Relaxed structures from a DFT study of In on B's site at the As core of the 30° Shockley partial in BAs (F-43m)

They can include metastable forms and reference structures, such as a clean host or a free molecule. Learned potentials proposed many of the starting structures, and made any amorphous part.

The defect in the dipole's cell (As288B287In, charge +2), relaxed in r2SCAN:
576
Lattice="18.0959 -16.6167 0.8433 17.1672 16.6167 -0.6945 0 0 13.5337" pbc="T T T"
As 10.553 7.956 -0.268
As 22.318 7.935 -0.15
B 12.529 8.637 -0.17
B 24.259 8.633 -0.214
As 12.546 10.723 -0.15
B 14.617 3.103 -0.067
As 14.535 5.178 -0.114
As 20.401 5.178 -0.094
B 16.488 5.865 -0.092
B 22.34 5.874 -0.139
As 16.466 7.938 -0.108
B 18.419 8.621 -0.105
As 18.421 10.692 -0.083
B 14.521 11.398 -0.091
B 20.371 11.373 -0.103
As 20.39 13.441 -0.05
As 18.517 2.414 -0.017
B 20.451 3.109 -0.044
As 14.57 13.475 -0.021
B 16.542 14.166 -0.001
As 10.925 -0.44 0.142
As 16.671 -0.354 0.094
B 12.81 0.323 0.083
B 18.6 0.341 0.072
B 10.957 -2.509 0.247
B 22.658 -2.404 0.226
B 9.052 -5.307 0.402
As 9.055 -3.287 0.397
As 26.688 -3.012 0.419
As 7.09 -5.941 0.495
B 26.681 -5.122 0.468
B 5.159 -2.5 0.591
As 5.188 -0.414 0.707
B 28.707 -2.372 0.77
B 3.317 0.345 0.805
As 34.768 -0.356 0.964
B 32.852 0.352 1.016
As 3.473 2.439 0.956
B 5.438 3.122 1.004
As 5.577 5.204 1.145
As 28.853 -0.296 1.155
As 9.798 2.276 1.276
B 29.115 3.182 1.295
As 29.141 5.232 1.325
B 7.558 5.934 1.282
B 25.255 5.91 1.443
As 25.24 7.958 1.449
B 9.568 8.679 1.385
As 27.182 2.52 1.487
B 11.674 3.092 1.538
As 11.567 5.178 1.494
As 23.324 5.193 1.54
As 13.521 7.952 1.539
As 21.44 2.422 1.647
B 23.365 3.127 1.583
As 17.473 5.175 1.61
B 13.533 5.868 1.558
B 19.419 5.863 1.598
As 19.396 7.932 1.584
B 15.485 8.631 1.579
B 21.343 8.618 1.553
As 15.494 10.709 1.604
As 21.339 10.681 1.571
B 17.456 11.391 1.619
As 8.077 -0.552 1.731
B 21.538 0.35 1.731
As 15.588 2.411 1.665
B 17.529 3.103 1.663
As 17.495 13.467 1.682
B 19.452 14.158 1.67
B 17.737 -13.474 1.837
As 13.757 -0.367 1.81
As 19.605 -0.348 1.765
As 25.4 -0.294 1.752
B 9.929 0.264 1.782
B 15.686 0.338 1.776
As 15.785 -14.174 1.854
As 17.794 -11.401 1.905
B 19.754 -10.711 1.919
As 19.778 -8.634 1.949
B 15.869 -7.948 1.948
As 15.855 -5.879 1.938
B 17.801 -5.186 1.926
As 17.757 -3.114 1.877
B 13.845 -2.44 1.892
B 19.702 -2.421 1.874
B 13.916 -10.703 1.958
As 13.923 -8.64 1.979
B 21.741 -7.945 1.989
As 21.738 -5.866 1.974
B 11.951 -5.221 1.994
B 23.699 -5.164 2.035
As 11.921 -3.156 1.953
As 23.668 -3.087 1.966
B 25.621 -2.356 2.022
As 25.676 -8.606 2.109
B 10.025 -7.984 2.078
As 10.017 -5.934 2.086
B 8.066 -2.563 2.076
As 27.679 -5.841 2.204
B 6.117 -5.258 2.209
As 6.124 -3.206 2.243
B 27.167 0.569 2.176
B 29.666 -5.186 2.373
As 29.707 -3.107 2.448
B 6.248 0.246 2.371
B 31.708 -2.439 2.52
As 2.375 -0.363 2.493
B 0.457 0.349 2.544
As 31.901 -0.354 2.692
As 6.203 2.281 2.679
B 30.022 0.349 2.779
As 30.079 2.452 2.93
As 8.575 5.439 3.039
B 28.171 5.919 3.037
B 26.211 3.284 3.14
As 26.209 5.288 3.132
As 10.585 8.004 3.118
In 8.509 2.975 3.217
B 10.589 5.927 3.15
B 22.346 5.872 3.243
As 22.322 7.935 3.232
B 24.268 8.624 3.169
B 12.547 8.669 3.217
As 12.554 10.744 3.238
As 12.636 2.395 3.317
As 24.329 2.457 3.279
B 14.585 3.1 3.334
B 20.457 3.107 3.337
As 14.527 5.176 3.271
As 20.405 5.177 3.289
B 16.483 5.864 3.292
As 16.465 7.938 3.276
B 18.419 8.623 3.279
As 18.425 10.696 3.3
B 14.525 11.41 3.298
B 20.378 11.379 3.281
As 20.409 13.45 3.335
B 24.365 0.368 3.392
As 18.523 2.414 3.365
As 14.567 13.483 3.371
B 16.537 14.17 3.39
As 18.686 -14.176 3.522
B 20.655 -13.478 3.539
As 16.687 -0.352 3.473
As 22.48 -0.335 3.461
B 12.753 0.324 3.491
B 18.62 0.341 3.45
B 14.843 -13.467 3.572
As 14.881 -11.398 3.631
As 20.724 -11.402 3.612
B 16.829 -10.708 3.608
As 16.844 -8.636 3.635
B 18.798 -7.947 3.638
As 18.787 -5.873 3.626
B 14.874 -5.195 3.63
B 20.741 -5.183 3.648
As 14.833 -3.125 3.585
As 20.697 -3.11 3.591
B 10.932 -2.468 3.647
B 16.769 -2.426 3.558
B 22.644 -2.404 3.613
As 10.822 -0.404 3.567
B 22.697 -10.716 3.671
As 11.006 -8.653 3.746
As 22.729 -8.631 3.697
B 12.948 -7.957 3.682
As 12.936 -5.896 3.674
B 24.7 -7.934 3.796
As 24.71 -5.841 3.762
B 9.028 -5.239 3.789
As 9.014 -3.17 3.787
As 26.703 -3.028 3.798
As 7.089 -5.935 3.879
B 26.689 -5.131 3.852
B 5.197 -2.499 3.99
B 27.228 0.564 4.002
B 28.735 -2.39 4.133
As 5.32 -0.422 4.101
B 3.397 0.337 4.183
As 34.745 -0.354 4.375
As 28.986 -0.319 4.419
B 32.821 0.352 4.429
As 3.495 2.429 4.408
B 5.467 3.095 4.455
As 5.588 5.193 4.522
B 29.133 3.19 4.645
As 27.214 2.512 4.72
As 29.147 5.236 4.698
B 7.561 5.934 4.725
B 9.567 8.678 4.78
As 11.565 5.17 4.889
As 23.321 5.195 4.932
B 13.532 5.865 4.945
B 25.253 5.912 4.855
As 13.521 7.949 4.923
As 25.24 7.959 4.852
B 21.342 8.616 4.936
As 25.526 -0.28 5.013
As 15.592 2.412 5.05
As 21.435 2.422 5.039
B 11.692 3.077 5.018
B 17.532 3.104 5.044
B 23.359 3.129 4.974
As 17.474 5.176 4.992
B 19.42 5.863 4.979
As 19.396 7.932 4.966
B 15.485 8.629 4.964
As 15.497 10.706 4.986
As 21.338 10.678 4.956
B 17.458 11.39 5.002
B 15.698 0.338 5.148
B 21.518 0.349 5.14
As 17.5 13.465 5.063
B 19.457 14.157 5.051
As 15.778 -14.174 5.247
B 17.733 -13.474 5.232
As 13.775 -0.366 5.178
As 19.594 -0.348 5.167
As 9.824 2.236 5.172
As 17.792 -11.401 5.293
B 13.919 -10.699 5.338
B 19.754 -10.71 5.307
As 19.779 -8.633 5.334
B 15.869 -7.947 5.331
As 15.854 -5.878 5.322
B 17.8 -5.187 5.31
As 11.924 -3.155 5.333
As 17.755 -3.114 5.263
As 23.681 -3.075 5.345
B 13.849 -2.44 5.271
B 19.698 -2.421 5.261
B 9.871 0.213 5.336
As 13.924 -8.638 5.362
B 21.743 -7.943 5.376
As 10.019 -5.936 5.449
As 21.742 -5.862 5.358
B 11.953 -5.22 5.371
B 23.706 -5.157 5.42
B 25.647 -2.343 5.386
B 10.026 -7.985 5.451
As 25.675 -8.607 5.55
As 27.676 -5.84 5.596
B 6.115 -5.267 5.6
As 6.118 -3.22 5.65
B 8.048 -2.571 5.551
B 29.66 -5.181 5.764
As 29.694 -3.097 5.846
B 6.243 0.326 5.836
B 31.689 -2.432 5.912
As 8.048 -0.572 5.931
As 2.403 -0.366 5.859
B 0.486 0.351 5.914
As 31.804 -0.341 6.108
As 6.534 2.389 6.144
B 29.853 0.382 6.201
As 30.029 2.463 6.321
As 8.585 5.144 6.443
B 28.176 5.906 6.417
B 26.272 3.115 6.511
As 26.243 5.198 6.508
B 10.56 5.859 6.542
As 10.555 7.957 6.502
B 8.605 3.021 6.571
B 22.34 5.873 6.628
As 22.319 7.935 6.617
B 12.53 8.638 6.599
B 24.26 8.632 6.554
As 12.546 10.723 6.618
B 24.515 0.38 6.74
As 12.695 2.401 6.729
As 24.352 2.439 6.653
B 14.622 3.105 6.738
B 20.451 3.109 6.722
As 14.537 5.18 6.659
As 20.401 5.178 6.673
B 16.49 5.867 6.677
As 16.468 7.941 6.661
B 18.422 8.624 6.663
As 18.425 10.697 6.685
B 14.521 11.399 6.677
B 20.377 11.38 6.665
As 14.569 13.475 6.747
As 20.401 13.452 6.721
As 22.561 -0.335 6.821
B 18.601 0.341 6.839
As 18.517 2.414 6.751
B 16.542 14.166 6.767
As 18.686 -14.175 6.913
B 20.642 -13.477 6.94
B 16.764 -2.427 6.943
As 16.672 -0.354 6.862
B 12.824 0.32 6.867
B 14.819 -13.474 6.96
As 14.872 -11.401 7.016
As 20.728 -11.402 6.998
B 16.824 -10.711 6.994
As 16.843 -8.637 7.018
B 18.798 -7.947 7.022
As 18.789 -5.872 7.009
B 14.87 -5.196 7.014
B 20.745 -5.181 7.031
As 14.828 -3.125 6.971
As 20.705 -3.106 6.972
B 10.961 -2.507 7.05
B 22.658 -2.404 6.994
As 10.944 -0.443 6.972
B 22.708 -10.724 7.055
As 11 -8.654 7.129
As 22.731 -8.633 7.083
B 12.945 -7.96 7.065
As 12.93 -5.897 7.059
B 24.694 -7.914 7.198
As 24.704 -5.83 7.156
B 9.055 -5.311 7.17
B 26.682 -5.122 7.241
As 9.059 -3.292 7.17
As 26.688 -3.013 7.189
As 7.091 -5.943 7.264
B 5.176 -2.478 7.369
B 28.706 -2.373 7.538
As 5.228 -0.374 7.497
B 3.341 0.35 7.584
As 34.767 -0.356 7.734
B 32.851 0.352 7.785
As 3.538 2.435 7.766
B 5.55 3.11 7.833
As 28.851 -0.296 7.922
As 5.596 5.191 7.915
B 29.112 3.182 8.061
As 29.139 5.231 8.092
B 7.582 5.857 8.084
B 25.255 5.909 8.21
As 25.241 7.956 8.216
B 9.566 8.665 8.158
As 9.655 2.364 8.323
As 27.181 2.52 8.254
B 11.624 3.09 8.35
B 23.366 3.126 8.349
As 11.57 5.172 8.268
As 23.324 5.192 8.306
B 13.534 5.866 8.329
As 13.518 7.947 8.307
B 15.483 8.629 8.347
B 21.344 8.618 8.32
As 21.341 10.681 8.338
As 15.604 2.412 8.445
As 21.442 2.422 8.413
B 17.54 3.104 8.436
As 17.476 5.176 8.378
B 19.422 5.864 8.365
As 19.398 7.933 8.351
As 15.493 10.707 8.371
B 17.455 11.392 8.386
As 17.496 13.467 8.449
B 19.453 14.16 8.436
As 8.096 -0.572 8.518
As 19.607 -0.348 8.531
As 25.399 -0.294 8.519
B 15.695 0.337 8.55
B 21.538 0.351 8.497
As 15.78 -14.173 8.626
B 17.73 -13.474 8.613
As 17.758 -3.115 8.644
B 19.702 -2.421 8.64
As 13.768 -0.369 8.588
B 9.912 0.299 8.597
As 17.794 -11.401 8.675
B 13.915 -10.703 8.724
B 19.756 -10.71 8.69
As 13.923 -8.641 8.744
As 19.777 -8.634 8.718
B 15.868 -7.948 8.714
As 15.855 -5.879 8.704
As 21.738 -5.866 8.743
B 17.801 -5.186 8.692
As 11.928 -3.169 8.734
As 23.666 -3.083 8.737
B 13.85 -2.443 8.664
B 10.026 -7.987 8.846
B 21.741 -7.947 8.76
B 11.955 -5.229 8.767
B 23.697 -5.158 8.81
B 8.071 -2.578 8.849
B 25.621 -2.355 8.791
As 25.693 -8.653 8.906
As 10.019 -5.939 8.855
B 27.166 0.57 8.942
As 27.677 -5.851 8.974
B 6.119 -5.259 8.977
As 6.129 -3.207 9.013
B 29.662 -5.193 9.141
As 29.705 -3.112 9.216
B 6.343 0.314 9.168
B 31.705 -2.441 9.287
As 2.38 -0.362 9.259
B 0.46 0.349 9.31
As 31.897 -0.357 9.458
B 30.02 0.349 9.545
As 6.552 2.385 9.524
As 30.074 2.451 9.697
As 8.578 5.141 9.826
B 28.17 5.917 9.804
B 8.578 3.028 9.883
B 26.211 3.284 9.907
As 26.209 5.287 9.899
B 10.555 5.854 9.922
As 10.553 7.954 9.884
B 24.269 8.622 9.936
As 24.329 2.457 10.046
As 14.53 5.176 10.04
B 22.348 5.872 10.01
As 16.465 7.939 10.043
As 22.323 7.934 9.999
B 12.527 8.637 9.983
B 18.42 8.624 10.046
As 12.541 10.724 10.004
B 20.381 11.382 10.046
As 12.634 2.399 10.085
As 18.534 2.414 10.133
B 14.589 3.101 10.104
B 20.465 3.107 10.104
As 20.408 5.177 10.056
B 16.486 5.864 10.059
As 18.426 10.697 10.067
B 14.517 11.398 10.064
As 14.561 13.476 10.136
As 20.413 13.455 10.099
As 16.695 -0.355 10.242
As 22.479 -0.332 10.228
B 18.626 0.341 10.218
B 24.365 0.369 10.159
B 16.532 14.165 10.155
As 18.693 -14.176 10.288
B 14.836 -13.467 10.338
B 20.67 -13.478 10.307
B 16.773 -2.428 10.325
As 10.816 -0.406 10.337
B 12.75 0.326 10.26
As 14.878 -11.397 10.397
As 20.731 -11.403 10.379
B 16.826 -10.706 10.374
B 22.709 -10.723 10.439
As 16.842 -8.635 10.401
B 12.95 -7.964 10.449
B 18.795 -7.945 10.404
As 12.94 -5.906 10.441
As 18.786 -5.872 10.393
B 14.876 -5.198 10.397
B 20.739 -5.182 10.414
As 14.839 -3.129 10.353
As 20.697 -3.109 10.358
B 10.933 -2.474 10.418
B 22.642 -2.399 10.38
As 11.007 -8.655 10.513
As 22.732 -8.637 10.465
As 24.711 -5.848 10.529
B 24.705 -7.947 10.563
As 7.09 -5.939 10.646
B 9.03 -5.245 10.558
B 26.688 -5.134 10.619
As 9.017 -3.178 10.559
As 26.702 -3.03 10.565
B 5.202 -2.483 10.748
B 27.227 0.564 10.769
B 28.734 -2.392 10.9
As 5.335 -0.395 10.854
B 3.405 0.34 10.939
As 34.74 -0.357 11.137
As 3.545 2.428 11.139
As 28.985 -0.321 11.186
B 32.818 0.351 11.193
B 5.548 3.103 11.207
As 5.596 5.189 11.297
B 29.132 3.19 11.412
As 27.212 2.512 11.487
As 29.146 5.235 11.466
B 7.579 5.86 11.468
B 9.564 8.666 11.542
As 9.62 2.354 11.633
As 11.561 5.166 11.649
B 25.253 5.912 11.622
As 25.24 7.959 11.619
B 11.605 3.082 11.723
B 23.361 3.129 11.743
As 23.322 5.195 11.699
B 13.53 5.861 11.711
B 19.422 5.863 11.746
As 13.516 7.943 11.689
As 19.396 7.931 11.733
B 15.482 8.626 11.729
B 21.342 8.616 11.702
As 21.337 10.677 11.722
As 25.526 -0.279 11.779
As 15.606 2.411 11.806
As 21.438 2.423 11.808
B 17.541 3.103 11.806
As 17.476 5.176 11.758
As 15.494 10.703 11.752
B 17.456 11.388 11.767
As 17.497 13.463 11.827
B 19.454 14.156 11.812
As 13.777 -0.368 11.941
As 19.596 -0.349 11.935
B 15.701 0.337 11.912
B 21.519 0.351 11.908
As 15.773 -14.174 12.009
B 17.725 -13.473 11.987
As 17.757 -3.115 12.031
B 13.851 -2.442 12.035
B 19.699 -2.421 12.028
B 9.801 0.29 12.02
As 17.791 -11.4 12.056
B 13.918 -10.7 12.106
B 19.753 -10.706 12.068
As 13.925 -8.64 12.13
As 19.777 -8.63 12.097
B 15.869 -7.948 12.099
B 21.741 -7.942 12.138
As 15.855 -5.879 12.09
As 21.741 -5.861 12.122
B 11.957 -5.231 12.133
B 17.8 -5.187 12.078
As 11.93 -3.169 12.09
As 23.68 -3.072 12.108
B 10.026 -7.987 12.219
As 10.02 -5.939 12.217
B 23.704 -5.153 12.18
B 25.646 -2.342 12.151
As 25.691 -8.652 12.287
B 8.043 -2.569 12.315
As 27.674 -5.849 12.359
B 6.113 -5.268 12.362
As 6.114 -3.221 12.408
B 29.656 -5.187 12.53
As 29.692 -3.101 12.611
As 2.396 -0.366 12.613
B 6.219 0.323 12.607
B 31.687 -2.434 12.678
As 8.029 -0.562 12.677
B 0.481 0.35 12.67
As 31.804 -0.342 12.874
As 6.509 2.388 12.915
B 29.853 0.381 12.967
As 30.029 2.463 13.087
B 8.567 3.032 13.204
As 8.572 5.148 13.21
B 28.176 5.906 13.185
B 26.273 3.115 13.279
As 26.244 5.198 13.276
B 10.553 5.857 13.303
As 12.685 2.403 13.44
As 24.352 2.44 13.422
B 24.515 0.38 13.507
As 22.562 -0.335 13.588
As 18.682 -14.175 13.653
B 14.819 -13.474 13.725
B 20.635 -13.474 13.661
As 14.828 -3.125 13.736
As 20.705 -3.106 13.739
B 16.764 -2.427 13.709
As 14.872 -11.401 13.782
As 20.724 -11.4 13.754
B 16.824 -10.711 13.759
B 22.702 -10.717 13.816
As 16.843 -8.637 13.785
As 22.728 -8.629 13.842
B 12.945 -7.961 13.833
B 18.797 -7.946 13.787
As 12.93 -5.897 13.825
As 18.789 -5.872 13.776
B 14.87 -5.196 13.781
B 20.744 -5.18 13.796
As 11 -8.654 13.897
B 24.695 -7.917 13.929
As 24.704 -5.831 13.903
